DFT results

rev-vdW-DF2 on r²SCAN+rVV10 geometries run on one iron atom on free-standing graphene with a single carbon vacancy whose 3 rim atoms are replaced by nitrogen (remark: not checked against measurements; leaving the opening costs more) finished: Eb for penetration through the sheet, from the landing site = 1.63 eV
r²SCAN+rVV10 run on one Ru atom on free-standing pristine monolayer h-BN, at 2% biaxial tension (remark: not checked against measurements) finished: Eb for penetration through the sheet, from the landing site = 5.29 eV
HSE06+rVV10 on r²SCAN+rVV10 geometries run on Hf single atom on pristine 1T-phase TiS2 monolayer, free-standing (remark: not checked against measurements; a trap on the path costs more to leave) finished: Eb for penetration through the sheet, from the landing site = 0.95 eV
r²SCAN+rVV10 run on single W atom on defective monolayer h-BN (free-standing, single N vacancy) (remark: not checked against measurements; assumes that the spin changes freely; leaving the opening costs more) finished: permeation barrier through the sheet from the upper side, relative to the adsorption site where the atom lands = 2.65 eV, Ea for penetration of the sheet from below, from the landing site = 2.65 eV